{"compound": "OH-covered a-InGaZnO₄ with 6.9 OH nm⁻²", "system": "reaction O-Si(OEt)3* + H2O → O-Si(OH)(OEt)2* + EtOH (co-reactant's ligand exchange; following O-H* + Si(OEt)4 → O-Si(OEt)3* + EtOH; the grafted Si is bonded to one O of the surface), in-plane supercell area 1.16 nm²", "method": "RPBE//r²SCAN+rVV10", "remark": "r2SCAN+rVV10 missed its lab check on barriers; one patch of a glass that a learned potential made; the barrier may be largely the molecule's release from another site", "activation barrier from the adsorbed state [eV]": 1.33, "TS energy vs. separated reactants [eV]": 1.13, "activation energy of the reverse reaction starting from the adsorbed products [eV]": 1.30}
{"compound": "clean Ru(0001) surface", "system": "HfCl4 adsorbed on a full inhibitor layer of ethanethiol (bound by EtSH → C2H5S* + ½ H2; 6.3 per nm²), in-plane cell area 1.57 nm²", "method": "r²SCAN+rVV10", "remark": "not checked against measurements", "molecular ΔE_ads (negative for binding) [eV]": -0.41}